Calculated properties

Sc6P3Se2S (C2/m, no. 12) / DFT-r2SCAN / C44: 90.1 GPa / C55: 59.9 GPa / C66: 55.2 GPa / C15: 17.0 GPa / C25: -7.8 GPa / C35: -5.8 GPa
Cs2NaBi (P63/mmc) / r2SCAN with spin–orbit coupling / hole-band spin splitting: 0.00 meV / linear spin-splitting coefficient for holes: 0.00 eV Å / conduction band spin-splitting energy: 0.00 meV / conduction band spin splitting parameter α_c: 0.00 eV Å
Ba2PtGe3 (Fmmm, no. 69) / DFT-r2SCAN / Ba 5p orbital occupancy per atom: 6.0 / E_F-referenced center of mass of the occupied Ba 5p partial DOS: -13.55 eV / Pt 5d orbital occupancy per atom: 9.2 / E_F-referenced center of mass of the occupied Pt 5d partial DOS: -3.09 eV / Ge 4s orbital occupancy per atom: 1.5 / E_F-referenced center of mass of the occupied Ge 4s partial DOS: -8.40 eV
NbFePd4 (Cmmm, no. 65) / DFT-r2SCAN / C11: 228 GPa / C12: 149 GPa / C13: 160 GPa / C22: 263 GPa / C23: 145 GPa / C33: 226 GPa